DFT results

Crystal & Symmetry & Method & Remark & Result \\
\hline
Sr2Ru3O10 (strontium ruthenium oxide) & P-1 & r2SCAN & - & ⟨V_Bader⟩(Sr) 16.5 Å3; ⟨V_Bader⟩(Ru) 9.5 Å3; ⟨V_Bader⟩(O) 12.3 Å3 \\
BaIn7 & P4/mmm & r2SCAN & - & EFG Vzz (Ba) -0.32 ×10²¹ V/m²; ηQ(Ba) 0.00; Ba quadrupolar coupling constant CQ (absolute value) 1.81 MHz; highest pure quadrupole resonance frequency of barium 0.905 MHz \\
tungsten mononitride & Pnma & r2SCAN & - & CIELAB lightness L* 80; colour parameter a* 2; b* 6; CIE 1976 a,b chroma 6 \\
Ca6In2NF & Fm-3m & r2SCAN & - & Drude plasma energy ħΩ_p 3.71 eV; root mean square (RMS) electron velocity on the Fermi surface 4.33 ×10⁵ m/s; λ × ρ0 18.6 ×10⁻¹⁶ Ω m²; current spin polarization -19 % \\
intermetallic CaNi2Al & Pmmn & r2SCAN & - & volume per atom 18 Å3/atom \\
Mg2UMoO6 (magnesium uranium molybdenum oxide) & R3 & r2SCAN+U & - & hole effective mass mh* in the (001) plane 8.0 m0; c-axis hole mass mh,c 6.2 m0 \\
B2 TiFe & - & r2SCAN & - & interband part of Im ε(ω) at a photon energy of 3 eV 33; interband part of Im ε(ω) at a photon energy of 5 eV 10 \\
WCrB2 & I41md & r2SCAN & - & ρλ along the worst axis 19.6 ×10⁻¹⁶ Ω m² \\
NaNiIrO4 (sodium nickel iridium oxide) & Imma & r2SCAN+U & - & calculated energy gap 0.3 eV \\
Co2FeF8 (cobalt iron fluoride) & Fmm2 & r2SCAN+U & - & volume per atom 11 Å3/atom \\
C4H2KN5O6 & P2_1/c & r2SCAN+rVV10 & - & n-type DOS effective mass 8.5 m0; effective DOS Nc (T = 300 K) 6.2e+20 per cm³; energy separation to the next conduction band 0.00 eV; valence-band hole effective mass 23 m0; valence band DOS mass 15 m0; valence-band effective DOS at 300 K 1.4e+21 per cm³ \\
intermetallic CaAgAu & C2/m & r2SCAN & metallic, and in good metals electrons carry most of the heat & B/G 4.49; P-wave velocity VP 3.19 km/s; shear wave velocity 1.32 km/s; Debye-averaged speed of sound 1.50 km/s; Debye characteristic temperature 158 K; κL,min 0.41 W m-1 K-1 \\